Calculated properties

Calculations on a gallium atom occupying an iron lattice site in R-phase BiFeO3 (1 in 8) with PBEsol yield a net spin magnetization integrated over the cell of 5 Bohr magnetons and a maximum site-projected spin moment of 3.606 Bohr magnetons. With PBEsol, we obtain for a bromine atom occupying a fluorine lattice site (site 2 of 3) in CaCrF5 in C2/c (1 in 20) a net spin magnetization integrated over the cell of 12 Bohr magnetons and a maximum site-projected spin moment of 2.469 Bohr magnetons. With rVV10, we obtain for a chromium atom occupying a platinum lattice site in Br2I2Pt in C2/m (1 in 5) (remark: doubtful: the moment doesn't fit the electron count, so bands are partly filled on this k-mesh) a net spin magnetization integrated over the cell of 2.15 Bohr magnetons and a maximum site-projected spin moment of 2.707 Bohr magnetons. Calculations on a neutral In vacancy (site 2 of 4) in In4Al3P6As in R3m (42-atom cell) with r2SCAN+D3(BJ)-ATM (remark: doubtful) yield a net spin magnetization integrated over the cell of 0.250 Bohr magnetons and a maximum site-projected spin moment of 0.078 Bohr magnetons. With PBEsol, we obtain for a neutral vacant calcium site in Ca6HfS8 in Fm-3m (30-atom cell) (remark: doubtful: the moment doesn't fit the electron count, so bands are partly filled on this k-mesh) a net spin magnetization integrated over the cell of 1.042 Bohr magnetons and a maximum site-projected spin moment of 0.089 Bohr magnetons. Calculations on a sulfur atom occupying an oxygen lattice site in CsIrO4Rb2 in I-4m2 (1 in 16) with PBEsol yield a net spin magnetization integrated over the cell of 8 Bohr magnetons and a maximum site-projected spin moment of 0.741 Bohr magnetons. With BLYP, we obtain for a neutral vacant potassium site (next to 4 F and 2 H) in FH2K3 in I4/mmm (30-atom cell) a net spin magnetization integrated over the cell of 1 Bohr magnetons and a maximum site-projected spin moment of 0.068 Bohr magnetons. Calculations on a gold atom occupying a mercury lattice site (site 3 of 3) in Hg3SeTe5Zn3 in Pm (1 in 6) with HSE06 (remark: doubtful) yield a net spin magnetization integrated over the cell of 0.000 Bohr magnetons and a maximum site-projected spin moment of 0.000 Bohr magnetons. With PBEsol, we obtain for a chromium atom occupying an aluminum lattice site in Al6Ge5 in R-3c (1 in 24) (remark: doubtful: the moment doesn't fit the electron count, so bands are partly filled on this k-mesh) a net spin magnetization integrated over the cell of 3.266 Bohr magnetons and a maximum site-projected spin moment of 3.020 Bohr magnetons. Calculations on Mg substituting for Pb in β-PbO2 in P42/mnm (25% Mg) with AM05 (remark: doubtful: a missing or small moment may come from starting with too little spin, or none) yield a net spin magnetization integrated over the cell of 0.000 Bohr magnetons and a maximum site-projected spin moment of 0.000 Bohr magnetons. Calculations on the neutral helium interstitial in Cu2InO4 in I41/a (28-atom cell) with HSE12s yield a net spin magnetization integrated over the cell of 4 Bohr magnetons and a maximum site-projected spin moment of 0.770 Bohr magnetons. With PBEsol, we obtain for Ti substituting for Bi (site 1 of 2) in Sr2Bi2O7 in Imma (1 in 8) a net spin magnetization integrated over the cell of 1 Bohr magnetons and a maximum site-projected spin moment of 0.576 Bohr magnetons.